Computed values

Compound, System, Theory, Remark, Result
reaction AlH(Cp)* → Al(Cp)* + H* on Al-terminated Ni2Al3(10-11), -, harmonic transition-state theory on optB88-vdW//rev-vdW-DF2, the same calculation in rev-vdW-DF2 missed its lab check on barriers, "log10 k_f(200 °C) in s⁻¹ 11.2; log10 k_f(300 °C) in s⁻¹ 11.8; log10 k_f(400 °C) in s⁻¹ 12.2; log10 of the reverse rate constant in s⁻¹ at 300 °C, per site at unit coverages 10.2"
Cu(100) with N at the transition state for inward diffusion, "most weakly held atom of an adsorbed N layer, 5.1 atoms per nm² (3 per cell), remainder left on the surface, between the shallow (≤ 2.15 Å) and deeper (2.15–4.3 Å) minima, both lowest-energy sites", rev-vdW-DF2, -, N height above the topmost atoms of the clean surface -1.98 Å; shortest N–Cu distance 1.88 Å; distance from N to its nearest N neighbor in the adlayer 3.24 Å; Bader charge on N -1.04 e
AlN (space group P63mc) doped with 1.3×10²¹ cm⁻³ P (2.78% of the N sublattice), "periodic neutral impurities, r2SCAN lattice of the undoped host, spin-orbit coupling neglected", r2SCAN meta-GGA, not checked against measurements; the valence band edge is ill-defined, calculated in-gap impurity band centroid above the valence band edge 0.51 eV; calculated onset of the in-gap impurity band (VBM set to zero) 0.17 eV; calculated in-gap impurity band top (VBM = 0) 0.76 eV; proportion of in-gap impurity band states occupied by electrons 100 %; weight of the in-gap impurity states on the P site 36 %; contribution of the atoms neighboring P to the in-gap impurity band 14 %
amorphous ternary oxide containing gallium and zinc in a mole ratio of 1 to 1, "O atom (bonded to 2 Ga and 1 Zn at 1.86 to 1.87 Å), pristine, quenched model 6", HSE06 on r2SCAN geometries, such values missed their lab check; a learned potential made the glass, ¹⁷O NMR quadrupolar coupling parameter C_Q 5.42 MHz
"alpha-cristobalite SiO2 (101) surface, single silanol coverage 4.9 /nm²", "reaction O-AlEt2* + O3 → O-AlEt(CH2CH2-OOOH)* (oxidant's insertion; following O-H* + AlEt3 → O-AlEt2* + C2H6; the grafted Al is bonded to one O and one OH of the surface), slab model with a 1.63 nm² lateral cell", HSE06-D3(BJ)//r2SCAN+rVV10, not checked against measurements; a higher saddle may lie on the way; a lower path may exist; a spin crossing wasn't calculated; a structure isn't fully relaxed; an electron probably moves on adsorption; its electronic state is in doubt; one determinant describes ozone poorly; the surface has already gained unpaired spins, ΔE‡ (from the adsorbed state) 0.94 eV
a 5-layer stack of MoSe2 in AbA BcB CaC BcB AbA stacking, "sites lettered from the bottom, anions in capitals", r2SCAN+rVV10, not checked against measurements, "E_C − E_vac,top at 0.56 of the Γ→K path -4.070 eV; CBM weight on layer 1 from the bottom 13 %; CBM weight on layer 2 from the bottom 25 %; CBM weight on layer 3 from the bottom 24 %; CBM weight on layer 4 from the bottom 25 %; CBM weight on layer 5 from the bottom 13 %"
gas-phase dissociative electron attachment e⁻ + Sc(vinyl)3 → Sc(vinyl)2 + C2H3⁻, -, ωB97M-V//ωB97X-D3(BJ), not checked against measurements, "E_th (thermochemical, 0 K) 2.90 eV"
N vacancy with added H and F near the interface of Al2O3 on GaN(0001), "distance from interface 1 1.5 Å, within GaN, (0001) Ga-face in contact with Al2O3", HSE06 hybrid DFT, one site in one model; one charge is only metastable; includes a wider rearrangement of the stack; an unsure charge correction; this method missed its lab check, (-1/-3) charge transition level above the VBM of GaN 3.67 eV; (-2/-3) charge transition level above the VBM of GaN 3.60 eV